DFT results

formula & space group & theory & theoretical largest gap near E_F [eV] & theoretical energy separation between the highest filled and lowest empty states [eV] \\
\hline
PtS2O8 & C2/m & HSE06+D3(BJ) & 3.633 & 3.633 \\